DFT results

Q: What does ωB97X-D3(BJ) give for the gas-phase silylation Cu(P(CH3)3)(acac) + Si2H6 → Cu(P(CH3)3)(SiH3) + SiH3OC(CH3)(CHC(CH3)(O)) (acac: acetylacetonate)?
A: The entropy change from separated reactants to the transition state on the singlet potential energy surface at 298 K and 1 bar is -191.0 J/(mol K) and the ZPE correction to the singlet barrier height measured from the isolated reactants is 6.6 kJ/mol.

Task: estimate the ωB97X-D3(BJ) result for the vapor-phase conversion of NbF₅ and BBr₃ into NbBrF₄ and BBr₂F by exchange of ligands.
Answer: entropy change from separated reactants to the transition state on the singlet potential energy surface at 298 K and 1 bar -166.8 J/(mol K) and ZPE correction to the singlet barrier height measured from the isolated reactants 0.7 kJ/mol